At the r2SCAN level, B3CSc2(110) in Imm2, #44 shows a surface energy of 1.90 J/m².

According to r²SCAN+rVV10, Ag8In6Mg25PbTe40(210) in P-4, #81 (remark: may be polar) has a surface energy of 0.50 J/m².

At the r²SCAN+rVV10 level, Ca3Se4Sn(310) in Pm-3m, #221 shows a surface energy of 0.64 J/m².

According to r2SCAN, FSeY(010) in Cmcm, #63 has a surface energy of 0.40 J/m².